| Formula | Symmetry | experiment | Theory | Result |
|---|---|---|---|---|
| AlSi2Bi | R3m | - | r2SCAN+rVV10 | density ρ 4.66 g/cm³; E_compound − E_competing phases 226 meV atom⁻¹; atomisation energy per atom 3.75 eV/atom; electronic density of states at the Fermi level N(E_F) 0.05 per eV per atom |
| AlIrO3 | C2/m, no. 12 | - | DFT-r2SCAN | density ρ 8.20 g/cm³; E_compound − E_competing phases 240 meV atom⁻¹; atomisation energy per atom 5.69 eV/atom |
| CaNiAu5As3 | P21/c, no. 14 | - | DFT-r2SCAN | density ρ 11.49 g/cm³; E_compound − E_competing phases 69 meV atom⁻¹; atomisation energy per atom 3.56 eV/atom; electronic density of states at the Fermi level N(E_F) 0.29 per eV per atom |
| ScWRu2 | Fm-3m, no. 225 | - | DFT-PBEsol | density ρ 11.88 g/cm³; E_compound − E_competing phases 101 meV atom⁻¹; electronic density of states at the Fermi level N(E_F) 0.86 per eV per atom |
| Cu3WSe5 | P-1, no. 2 | - | r2SCAN+rVV10 | density ρ 7.04 g/cm³; E_compound − E_competing phases 14 meV atom⁻¹; atomisation energy per atom 4.13 eV/atom; electronic density of states at the Fermi level N(E_F) 0.44 per eV per atom |
| Mn3RuGaSb5 | C2/m, no. 12 | - | r2SCAN+rVV10 | density ρ 7.56 g/cm³; E_compound − E_competing phases 111 meV atom⁻¹; atomisation energy per atom 3.56 eV/atom; electronic density of states at the Fermi level N(E_F) 0.39 per eV per atom |
| chalcopyrite ZnSnAs2 | - | density = 5.53 g/cm³ (chalcopyrite, pycnometric) | r2SCAN+rVV10 | density ρ 5.55 g/cm³; E_compound − E_competing phases -98 meV atom⁻¹; atomisation energy per atom 3.07 eV/atom |
| Ni9Al17O34 | C2/m, no. 12 | - | r2SCAN+U | density ρ 4.30 g/cm³; E_compound − E_competing phases 121 meV atom⁻¹ |